First-principles data

B20 RuGe [No. 198] | r2SCAN+rVV10 | enthalpy of formation: -0.3 eV/atom
Pb15SnTe16 [No. 229] | HSEsol | enthalpy of formation: -0.4 eV/atom